DFT results

Q: What does optB88-vdW//r²SCAN+rVV10 give for bis(hexafluoroacetylacetonato)copper adsorbed on a full inhibitor layer of aniline (bound by aniline → C6H6N* + ½ H2; 1.9 per nm²), less one molecule per cell, on clean (0001) surface of ruthenium (1.57 nm² of surface per supercell) (remark: not checked against measurements)?
A: The ΔE_ads for the molecularly adsorbed state (negative = stable) is -3.46 eV.

Q: What does transition-state theory on rev-vdW-DF2//r²SCAN+rVV10 (no better than guessing on published processes) give for the initial uptake of MoOCl4 with no inhibitor on bare molybdenum (Mo(110)) versus amorphous HfO2 with F at 6.7 per nm² (precursor partial pressure 10 Pa) (remark: this method missed its lab check on sticking probabilities; first steps on ideal surfaces, not a film's selectivity; one patch of a glass that a learned potential made; the slab has a lower form; this approach missed its lab check on selectivity; uptake on Mo(110) may be too high; uptake on fluorinated HfO2 may be too low)?
A: The log10 of the uptake rate on Mo(110) over that on fluorinated HfO2 at 250 °C is 3.3.

Task: estimate the r²SCAN+rVV10 result for the reaction MoO2(acac)2 → C10H13MoO6* + H* (by C-H scission; MoO2(acac)2 = bis(acetylacetonato)dioxomolybdenum) on clean (111) surface of copper (1.48 nm² of surface per supercell) (remark: this method missed its lab check on barriers; from a constrained structure, not a true saddle).
Answer: ΔE‡ (from the adsorbed state) 0.91 eV and apparent barrier (transition state vs. separated reactants) -1.29 eV

Task: estimate the rev-vdW-DF2//r²SCAN+rVV10 result for the reaction Si2H6 → SiH3* + SiH3* on amorphous HfO2 film surface with an areal OH density of 6.7/nm² (1.19 nm² of surface per supercell) (remark: not checked against measurements; one patch of a glass that a learned potential made; other bonds change too).
Answer: reaction energy before product desorption, relative to the separated reactants -0.38 eV

Q: What does rev-vdW-DF2//r²SCAN+rVV10 give for the reaction C3H4F3S* → C3H4F3* + S* at a full inhibitor layer of CF3C2H4SH (bound by CF3C2H4SH → C3H4SF3* + ½ H2; 6.1 per nm²) on clean (110) surface of tungsten (1.48 nm² of surface per supercell) (remark: r2SCAN+rVV10 missed its lab check on layers' densities and losses; the products may lie far above their lowest places)?
A: The reaction energy to the adsorbed products is -0.43 eV.

Task: estimate the transition-state theory on HSE06-D3(BJ)//r²SCAN+rVV10 result for the reaction Mo(PhEt)(PhEt·H)* + H2 → MoH(PhEt)(PhEt·H)* + H* (with that H on an atom that held the fragment, and then MoC16H22 leaves to the gas) on product state of O-H* + Mo(PhEt)2 → O-Mo(PhEt)(PhEt·H)* on a-SiO2 at 4.1 OH nm⁻² (at a gas pressure of 10 Pa, in a 1.45 nm² simulation cell) (remark: not checked against measurements; a lower path may exist; an approximate top, which may be no true saddle; an upper limit; one patch of a glass that a learned potential made; the precursor's own reaction is doubtful; the saddle covers only part of the step; the slab has a lower form).
Answer: log10(r_net / s⁻¹) per site at 150 °C, competing reactions neglected -7.7, log10(r_net / s⁻¹) per site at 250 °C, competing reactions neglected -5.6, log10(r_net / s⁻¹) per site at 350 °C, competing reactions neglected -4.2 and log10(r_net / s⁻¹) per site at 450 °C, competing reactions neglected -3.1

Task: estimate the rev-vdW-DF2//r²SCAN+rVV10 result for the reaction C5H13O2Si* + H2 → C5H14O2Si + H* at a full inhibitor layer of trimethoxy(propyl)silane (bound by Si(nPr)(OMe)3 → SiC5H13O2* + CH2O* + ½ H2; 2.0 per nm²) on clean (110) surface of molybdenum (1.54 nm² of surface per supercell) (remark: r2SCAN+rVV10 missed its lab check on layers' densities and losses; a lower path may exist; an unconfirmed saddle; the saddle may be that of another motion).
Answer: ΔE‡ (from the adsorbed state) 0.98 eV and apparent barrier (transition state vs. separated reactants) 0.93 eV

Q: What does rev-vdW-DF2//r²SCAN+rVV10 give for (cyclopentadienyl)indium adsorbed on a full inhibitor layer of butanethiol (bound by BuSH → C4H9S* + ½ H2; 5.6 per nm²) on bare TiN(100) (1.78 nm² cell) (remark: not checked against measurements; the reference layer relaxed to a lower form)?
A: The ΔE_ads for the molecularly adsorbed state (negative = stable) is -0.24 eV.

Q: What does transition-state theory on HSE06-D3(BJ)//r²SCAN+rVV10 give for the reaction N-H* + HfCp(NMe2)3 → N-Hf(C5H5)(NMe2)2* + HNMe2 (HfCp(NMe2)3 = (cyclopentadienyl)tris(dimethylamido)hafnium) on Si(100)-(2×1), with one NH2 and one H on each dimer, and every NH2 on the same side of the row (1.18 nm² cell, gas at 10 Pa) (remark: r2SCAN+rVV10 missed its lab check on sticking probabilities)?
A: The kB T² d ln k/dT for the reaction from the adsorbed state at 250 °C is 0.47 eV, the log10 k_fwd (k_fwd in s⁻¹, adsorbed reactant) at 250 °C is 5.9, the log10 kr (reverse reaction, kr in s⁻¹) at 250 °C is 8.3 and the log10 of the reaction probability per impingement at T = 250 °C is -6.6.

Task: estimate the r²SCAN+rVV10 result for the reaction Ru(tmm)(CO)3 → C7H5O3Ru* + H* (by C-H scission; Ru(tmm)(CO)3 = tricarbonyl(trimethylenemethane)ruthenium) at a full inhibitor layer of butylphosphonic acid (bound by BuPO3H2 → PC4H10O3* + ½ H2; 5.4 per nm²), less one molecule per cell, on bare Co(0001) (1.47 nm² cell) (remark: an unconfirmed saddle; the inhibitors move aside, over an unknown barrier).
Answer: qB(reacting C, TS) from Bader charge analysis -0.41 e and qB(reacting H, TS) from Bader charge analysis -0.06 e

Task: estimate the r²SCAN+rVV10 result for MoO2Cl2 adsorbed on a full inhibitor layer of acetic acid (bound by AcOH + OH* → C2H3O2* + H2O; 4.1 per nm²) on Mo native oxide, modeled as a-MoO3 with 4.1 OH/nm² (1.46 nm² of surface per supercell) (remark: a structure isn't fully relaxed; one patch of a glass that a learned potential made; the reference layer relaxed to a lower form).
Answer: minimum Mo(molecule)–O(surface) distance 2.31 Å, height of the precursor Mo atom above the topmost heavy atom of the undisturbed layer 0.3 Å and sum of the Bader net atomic charges over the adsorbed molecule -0.04 e

Q: What does transition-state theory on HSE06-D3(BJ)//r²SCAN+rVV10 give for the reaction C2H5O* + H2 → EtOH + H* at a full inhibitor layer of ethanol (bound by EtOH + OH* → C2H5O* + H2O; 4.5 per nm²) on hydroxylated m-ZrO2(-111) with 4.5 bridging OH/nm² (at a gas pressure of 10 Pa, in a 1.33 nm² simulation cell) (remark: r2SCAN+rVV10 missed its lab check on layers' densities and losses)?
A: The log10(r_net / s⁻¹) per site at 150 °C, competing reactions neglected is -15.9, the log10(r_net / s⁻¹) per site at 250 °C, competing reactions neglected is -11.5, the log10(r_net / s⁻¹) per site at 350 °C, competing reactions neglected is -8.6 and the log10(r_net / s⁻¹) per site at 450 °C, competing reactions neglected is -6.6.